substitutional As on Si sites at the (110) twin boundary of MnP-type NiSi, most compressed Si substitutional site, solute coverage 1/0.68 nm⁻²; DFT-r2SCAN (remark: not checked against measurements); segregation energy from a substitutional site in bulk NiSi (negative if bound): 0.28 eV